At the r2SCAN+D3(BJ) level, the (110) face of Mg-Pd-Al compound MgPd₅Al₄ (P4/mmm) (film 8.6 angstroms in thickness) shows a WF of 4.6 eV.
According to GGA-PBEsol, the (001) face of Y-Ni-Zn compound YNi₂Zn₄ (P4₂/mnm) (film 4.0 angstroms in thickness) has a WF of 4.2 eV.
At the r²SCAN level, the (010) face of Ti-Mo-Al compound TiMoAl₂ (Imm2) (film 12.6 angstroms in thickness) shows a WF of 4.3 eV.
At the HSE level, the (10-10) surface of VMoSi (P-62m) (23.0 Å film) shows a WF of 4.6 eV.
According to HSE, the (101) face of Zr-Co-Pd compound Zr₄CoPd (P4/mcc) (film 8.2 angstroms in thickness) has a WF of 3.4 eV.
At the LDA level, the (100) surface of TaCoNi (I4mm) (6.2 Å film) shows a WF of 4.1 eV.
At the GAM level, the (110) face of Hf-Ag-Cu compound Hf₂AgCu (P4mm) (film 14.1 angstroms in thickness) shows a WF of 4.2 eV.
At the LDA level, the (110) face of copper aluminum germanide (CuAlGe) (F4̄3m) (film 4.1 angstroms in thickness) (remark: doubtful) shows a WF of 4.7 eV.
At the r²SCAN level, the (0001) face of V-Mo-Al compound V₂Mo₂Al₃ (R3̄m) (film 12.3 angstroms in thickness) shows a WF of 4.4 eV.
At the HSE level, the (010) face of Ni₄GeSi₃ (Pmn2₁) (film 10.4 angstroms in thickness) shows a WF of 4.9 eV.
At the GGA-PBEsol level, the (101̄0) face of Ni-Cu-Zn compound NiCu₂Zn₃ (P3̄m1) (film 10.6 angstroms in thickness) shows a WF of 4.5 eV.
According to LDA, the (100) face of Y-Cu-Zn compound YCu₂Zn (Pnma) (film 10.2 angstroms in thickness) has a WF of 4.0 eV.
According to r2SCAN+D3(BJ), the (100) face of Y-Cu-Bi compound YCuBi₂ (P4/nmm) (film 6.7 angstroms in thickness) has a WF of 4.2 eV.
According to r²SCAN, the (010) face of PtSn4-type IrSn₄ (film 5.7 angstroms in thickness) has a WF of 4.3 eV.
At the EV93 level, a (0001)-oriented film of Ca (~13 Å thick) shows a WF of 2.9 eV.
According to r²SCAN, a P-for-S substitution (site 2 of 2) in a sheet of nickel copper sulfide (NiCuS₄) (sublattice concentration 1/24) has a WF of 5.1 eV.
At the r²SCAN level, the (100) face of strontium iridium nickel antimonide (SrIrNiSb₂) (P4/nmm) (film 11.4 angstroms in thickness) shows a WF of 4.0 eV.
At the rev-vdW-DF2 level, the (001) face of Ta-Nb compound TaNb₂ (I4/mmm) (film 14.8 angstroms in thickness) shows a WF of 3.8 eV.
According to r²SCAN, the (110) face of barium oxide (Ba₃O₂) (I4₁md) (film 8.2 angstroms in thickness) has a WF of 1.9 eV.
At the HISS level, the (110) surface of V2MoRu3 (P4/mmm) (8.2 Å film) shows a WF of 4.7 eV.
According to vdW-DF2, the (101) face of titanium rhodium nickel boride (Ti₂Rh₄Ni₂B) (I4/mmm) (film 17.7 angstroms in thickness) has a WF of 5.5 eV.
At the HSE level, the (11-20) surface of Hf4SnC2Se (P-6m2) (6.7 Å film) shows a WF of 3.6 eV.
At the GGA-PBEsol level, a (100)-oriented film of rhodium germanide (Rh₅Ge₃) (~14 Å thick) shows a WF of 4.6 eV.
At the BEEF-vdW level, the (112̄0) face of Zr₃NbC₂N₂ (R3̄m) (film 8.1 angstroms in thickness) shows a WF of 3.3 eV.
At the r²SCAN level, the (100) face of barium copper oxide (Ba₂Cu₃O₅) (Cmmm) (film 7.9 angstroms in thickness) shows a WF of 4.0 eV.
According to r²SCAN, the (101) surface of AgCu2Al2 (P4/mbm) (10.3 Å film) has a WF of 4.6 eV.
At the r²SCAN level, the (010) face of Ta-Rh compound TaRh₂ (Cmcm) (film 11.9 angstroms in thickness) shows a WF of 4.7 eV.
According to GGA-PBEsol, the (101) face of Ca-Rh compound Ca₂Rh (I4/mcm) (film 9.2 angstroms in thickness) has a WF of 2.9 eV.
At the HSE level, a (0001)-oriented film of Ba (≈14 Å thick, Ba → Eu substitution at the outermost Ba sites) (remark: doubtful: this k-mesh is coarse for a metal) shows a WF of 2.6 eV.
According to r²SCAN, the (010) surface of RuCo2Ni2Al5 (Amm2) (6.0 Å film) (remark: doubtful) has a WF of 4.8 eV.
According to r²SCAN, the (110) face of Ti-V-Mo compound TiV₂Mo (F4̄3m) (film 8.6 angstroms in thickness) has a WF of 4.6 eV.
According to r²SCAN, the (010) surface of MnPt3Cu (Cmcm) (9.2 Å film) (remark: not the ground state) has a WF of 5.6 eV.